Calculated properties

When AlSbSe3 [C2/m] is calculated with HSE06+D3(BJ), the calculated direct band gap is 1.782 eV and the directional harmonic mean hole mass ⟨1/m$_{h}$*⟩⁻¹ is 0.815 mₑ.
We ran DFT-r2SCAN on RuW2N3 [R32] and found that its formation energy is 0.05 eV atom⁻¹.
When Pb$_{4}$Te$_{2}$Br$_{3}$Cl [No. 8] is calculated with LDA (VWN) (remark: doubtful: it includes the strain energy of another functional's geometry), the Pb$_{2}$TeBr$_{2}$–Pb$_{2}$TeCl$_{2}$ mixing energy (R$\bar{3}$m endmembers as reference) is 1.117 meV/atom.
We ran DFT-PBEsol on NaBaAgSnTe$_{2}$S$_{2}$ [No. 5] and found that its V/N is 28.5 Å3/atom.
We ran DFT (LDA) on CdPb3SSe2Te [Amm2] and found that its V/N is 27.5 Å3/atom.
When Ga3AlN2P2 [Cmm2] is calculated with DFT-PBEsol, the Debye temperature Θ$_{D}$ from the average sound velocity is 510.2 K.
We ran vdW-DF2 on Mg$_{2}$PbSiSb$_{4}$ [No. 82] (-1.6% biaxial strain in the (001) plane) and found that its V/N is 36.0 Å3/atom.
When IrTaO$_{4}$ [No. 109] is calculated with DFT-PBEsol, the V/N is 11.2 Å3/atom.
We ran optB88-vdW on YZrAs$_{2}$ [No. 166] and found that its lowest zone-center optical phonon frequency (negative if imaginary) is 128.2 cm-1.
When gallium niobate (GaNbO$_{4}$) [No. 82] (-1% uniaxial strain along [110]) is calculated with DFT-PBEsol (remark: without LO-TO splitting), the highest Γ-point phonon frequency is 1014 cm-1.
We ran MACE-MPA-0 (machine-learned potential) on FeCu$_{2}$Ga$_{4}$ [No. 139] (-3% biaxial strain in the (100) plane) and found that its E$_{strain}$ is 18.24 meV/atom and its average in-plane normal stress (+ tensile, − compressive) is -7.193 GPa.
When Mg2Cd3HgTe6 [P3m1] is calculated with DFT-PBEsol, the directional harmonic mean hole mass ⟨1/m$_{h}$*⟩⁻¹ is 0.156 mₑ, the polycrystalline shear modulus in the Voigt-Reuss-Hill approximation is 13.19 GPa, the VRH Young's modulus is 35.62 GPa, the single-crystal elastic constant C11 is 61.73 GPa and the single-crystal elastic constant C12 is 31.33 GPa.
When BaRhGa$_{3}$ [No. 107] is calculated with LAK, the formation energy is -0.52 eV atom⁻¹.
We ran r2SCAN+D3(BJ) on Ba$_{3}$MgN [No. 221] and found that its V/N is 35.8 Å3/atom.
When HfRh$_{2}$Ni [No. 123] is calculated with DFT-PBEsol, the incompressibility is 230 GPa.
When TiTeH$_{2}$ [No. 8] is calculated with HISS+SOC, the calculated E$_{gap}$ is 0.00 eV.